Simulation summary

Ti2O3 [Immm, No. 71] | r²SCAN | N(E) within ~0.4 eV of EF 0.500 states/eV per atom
Ag5In4 [P-1], neutral In vacancy (next to 9 Ag and 3 In), 36-atom cell, In-rich | r2SCAN+D3(BJ)-ATM (remark: doubtful: it includes the strain energy of another functional's geometry) | formation energy E_f 0.68 eV
delafossite ScCuO2 [R-3m], (11-20) surface, 8.0 Å film | GGA-PBEsol | ionization potential 4.18 eV
Ge2SeTe [Cm, No. 8] | r²SCAN | calculated energy gap 0.62 eV
CsHPtF6 [C2, No. 5] | HISS | calculated widest DOS gap near the Fermi level EF 5.846 eV | calculated HOMO-LUMO energy gap ΔEHL 5.846 eV
TiSn2S2Se4 [Cm], I substituting for Se (site 1 of 4), 1 in 12 | r2SCAN+D3(BJ)+SOC (remark: doubtful: it includes the strain energy of another functional's geometry) | substitution energy E_sub -0.29 eV
Sc2HfS4 [Cmmm, No. 65], neutral H interstitial defect, 28-atom simulation cell, with respect to the elemental phases | GGA-PBEsol | formation energy E_f 0.63 eV
Y2MnAsO8 [I-4m2, No. 119], (100) facet, film thickness 3.5 Å | HISS | calculated energy gap 3.99 eV
In4P3As [I212121, No. 24], Pb on the In site (next to 4 P), x_Pb = 6.25% | HSE | calculated widest DOS gap near the Fermi level EF 0.478 eV | calculated HOMO-LUMO energy gap ΔEHL 0.000 eV
NaZnSeH [R-3m, No. 166], neutral Na vacancy defect (next to 6 Se), 32-atom simulation cell, with respect to the elemental phases | SOGGA | formation energy E_f 2.59 eV
ScHf4Zn5 [P4/mmm, No. 123], (110) facet, film thickness 9.2 Å | HSE | N(E) within ~0.2 eV of EF 0.565 states/eV per atom
Sc3AuO6 [P-1], (100) surface, 12.7 Å film | r²SCAN | surface formation energy 1.49 J m⁻²
Sr3Pt7Zn2 [C2/m, No. 12], neutral Pt-on-Zn antisite, 48-atom simulation cell, with respect to the elemental phases | SOGGA (remark: doubtful: it includes the strain energy of another functional's geometry) | formation energy E_f 0.70 eV
Y6NiBr10 [P-1], (001) surface, 8.3 Å film | LDA | ionization potential 4.41 eV
BaCu3O4 [Cmmm, No. 65], Li on the Cu site (site 1 of 2), x_Li = 16.7% | r2SCAN+D4 | net μ_spin per cell 2 μ_B | maximum spin magnetic moment on a single atom 0.579 μ_B
Y2ScIn3Se6 [C2/m, No. 12] | MS1 (remark: doubtful) | conduction-band effective mass 1.32 m_e
SrSnS2F [P4/nmm] | GGA-PBEsol | V/N 20.8 Å3/atom
Ba3CaNi [R-3m], Co substituting for Ni, 1 in 7 | GGA-PBEsol | substitution energy E_sub 0.91 eV
stannite Cu2HgSiTe4, Pd on the Cu site, substitution level 1/8 | GGA-PBEsol | substitution energy E_sub 0.14 eV
TiCu3Al2 [P63/mmc], neutral Al-on-Cu antisite (11-fold site), 48-atom cell, from the pure elements | GGA-PBEsol | formation energy E_f 0.39 eV
In2Ga3P5 [I-4m2, No. 119], neutral In vacancy defect, 30-atom simulation cell, with respect to the elemental phases | HSE (remark: doubtful: it includes the strain energy of another functional's geometry) | formation energy E_f 4.87 eV
Ta5Te2 [I4/mmm, No. 139], 2D sheet, N = 2 layers | r2SCAN+D3(BJ)-ATM | energy of cleavage 0.46 J m⁻²
Nb2VMo5 [I4/mmm, No. 139], Ta on the Nb site, x_Ta = 25% | TASK | N(E) within ~0.4 eV of EF 0.576 states/eV per atom
TiNbO4 [I41md, No. 109], (110) facet, film thickness 7.1 Å | GGA-PBEsol | N(E) within ~0.2 eV of EF 0.318 states/eV per atom
Pd2CuAs [Fm-3m, No. 225], neutral Cu-on-As antisite, supercell of 32 atoms | r²SCAN | average nearest-neighbor outward relaxation at the defect site 0.036 Å | displacement d_max of the most displaced host atom 0.088 Å
LiCeCu2P2 [P-3m1, No. 164], (11-20) facet, film thickness 7.9 Å | LDA | N(E) within ~0.2 eV of EF 1.648 states/eV per atom | spin polarization ratio near the Fermi energy 82.08 % | maximum spin magnetic moment on a single atom 0.889 μ_B
Sc3RuCo2Sn3 [P-62m, No. 189], (10-10) facet, film thickness 19.2 Å | vdW-DF2 | calculated energy gap 0.00 eV
Ga2Al3As3Sb2 [I-4m2] | GGA-PBEsol | bulk modulus B 62 GPa
SrZnSbF [P4/nmm, No. 129], neutral Zn-on-Sb antisite, 32-atom simulation cell, with respect to the elemental phases | HSE (remark: doubtful: it includes the strain energy of another functional's geometry) | formation energy E_f 2.48 eV
LiCN4H2O [P-1, No. 2], 2D sheet, layer count 1 | r2SCAN+D3(BJ) (remark: doubtful) | conduction-band effective mass 5.04 m_e
VMnFeAl [F-43m, No. 216], (110) facet, film thickness 8.0 Å | PET-OMat-S (machine-learned potential) | surface formation energy 2.40 J m⁻²
Ti3FeRh2 [P4/mmm, No. 123] | HSE (remark: doubtful: it includes the strain energy of another functional's geometry) | formation enthalpy -0.60 eV per atom